Simulation summary

bare Rh(111) surface, surface Rh atom (bonded to H and 9 Rh, and to Si of the adsorbate; 0.1 Å above the adsorbate-free surface's top heavy atom; one of 4 alike) beside reacted Si2H6 (split into H2Si2 (on Rh) and 4 × H (on Rh)), at a coverage of 1.01/nm² | RPBE ΔSCF on r²SCAN+rVV10 geometries (remark: its lab check passed, but had no case like this; other products may be lower) | binding energy E$_b$ of the rhodium 3d5/2 level with respect to the Fermi energy after calibration to one experimental line 306.99 eV | Rh 3d5/2 relative binding energy (substrate line set to zero) -0.23 eV